DFT results

[DFT (PBEsol)] LiZnGe (P6_3/mmc): bulk modulus = 58 GPa
[DFT (r2SCAN)] Sc2Pt2Al (Immm): bulk modulus = 140 GPa
[PET-OMat-S (machine-learned potential)] YPt4Ag (F-43m): bulk modulus = 161 GPa
[DFT (r2SCAN)] In8N7Sb (P-4m2): bulk modulus = 114 GPa
[DFT (r2SCAN)] Cd2PbO4 (Pbam): bulk modulus = 137 GPa
[DFT (r2SCAN)] ordered CuAl0.5In0.5O2 (R-3m): bulk modulus = 158 GPa
[PET-OMat-S (machine-learned potential)] TaCo2Ga (P4/mmm): bulk modulus = 181 GPa
[DFT (PBEsol)] Sn4P5 (C2/m): bulk modulus = 44 GPa
[DFT (r2SCAN)] Co2Pt2PdMn2Ni (C2/m): bulk modulus = 178 GPa
[DFT (LDA)] CaAgPb2 (P4/nmm): bulk modulus = 53 GPa
[hybrid DFT (HSE06)] NaNbS2 (P-6m2): bulk modulus = 85 GPa
[DFT (r2SCAN)] Ta6Pd7 (R-3m), at the lattice parameters of Ta6Ni7: bulk modulus = 474 GPa
[PET-OMat-S (machine-learned potential)] La2CoCuGe2 (P-6m2): bulk modulus = 78 GPa
[DFT (PBEsol)] TiPdSi2 (Pmmm): bulk modulus = 166 GPa
[MACE-MPA-0 (machine-learned potential)] Ga3AuO6 (P-1): bulk modulus = 137 GPa
[SevenNet-l3i5 (machine-learned potential)] TiNi2 (Immm) (remark: doubtful: it relaxed to a cell whose proportions differ from the given one's by over 8%): bulk modulus = 205 GPa
[vdW-DF-C09] HgSbP (R3m): bulk modulus = 49 GPa
[PET-OMat-S (machine-learned potential)] Mo2WSi3C6 (P3m1): bulk modulus = 213 GPa
[DFT (PBEsol)] Ga2Al4Sb3As3 (P3m1): bulk modulus = 61 GPa
[EAM (force field)] MgZrNi4 (F-43m): bulk modulus = 144 GPa
[PET-OMAD-S (machine-learned potential)] Cd6Hg2Se5Te3 (P3m1): bulk modulus = 46 GPa
[DFT (PBEsol)] AuZnAs (P6_3mc): bulk modulus = 77 GPa
[PET-MAD-S 1.6+D3(BJ) (machine-learned potential)] ordered Cd0.4Hg0.6Te (R3m): bulk modulus = 41 GPa
[SevenNet-l3i5 (machine-learned potential)] TaTiPt10 (C2/m): bulk modulus = 237 GPa